First-principles data

According to LDA against the same mixture, Ru₃ErSi₂ [Imma, no. 74] (compare: mixture) has an energy in LDA above the mixture of its competing phases of 93 meV per atom.
According to revTPSS, Hg₃Ag [Cmcm, no. 63] has a volume of 21.0 Å³/atom.
At the HSE06 level, U₂Sr₃N₆ [C2/m, no. 12] shows a calculated band gap of 2.56 eV.
At the r²SCAN level, Zr4TaGe3 [I4/mcm] shows a shear modulus of 68 GPa and a Young's modulus of 176 GPa.